compound & symmetry & case & theory & remark & result \\
\hline
V$_3$B$_4$ & Immm, orthorhombic & under uniaxial strain of -3% in the [001] direction & DFT-PBEsol & - & calculated band gap 0.00 eV \\
ScGaNb2O8 & P-1 & +1.5% biaxial strain in the (010) plane & DFT-r2SCAN & doubtful & mean electron effective mass 2.38 electron masses \\
FeCoPtNi$_5$ & Pmm2, orthorhombic & - & EAM (force field) & - & lowest optical phonon at the zone centre (negative if imaginary) 116.2 cm⁻¹ \\
Cs$_4$TaSb$_3$N$_8$ & P-4, tetragonal & - & DFT-HSE06 & - & calculated band gap 2.75 eV \\
Mg$_2$Zn$_3$Te$_2$O$_3$ & P1, triclinic & - & r²SCAN+D3(BJ)-ATM & - & calculated band gap 1.10 eV \\
Lu$_2$Cu$_2$SrPbTe$_6$ & Amm2, orthorhombic & - & DFT-r2SCAN & - & volume 28.9 Å³ per atom \\
Ga5NPAs3 & P1 & Cm order with 42% unlike pairs & DFT-HSE06 & - & volume 19.6 Å³ per atom \\
Tl$_2$Te$_5$ & C2/m, monoclinic & - & MACE-MPA-0 (machine-learned potential) & - & volume 36.4 Å³ per atom \\